First-principles data

Ba<sub>5</sub>CaSi<sub>12</sub> (R3m, rhombohedral), middle one of the dopant pairs
functional: DFT-r2SCAN
minimum distance between the two calcium atoms: 4.954 Å

Sr<sub>7</sub>CaSb<sub>2</sub>As<sub>2</sub> (Imma, orthorhombic), two widely spaced dopants
functional: DFT-r2SCAN
minimum distance between the two calcium atoms: 6.432 Å

CaNb<sub>11</sub>Au<sub>4</sub> (Immm, orthorhombic), two dopants in close proximity
functional: DFT-r2SCAN
minimum distance between the two calcium atoms: 2.680 Å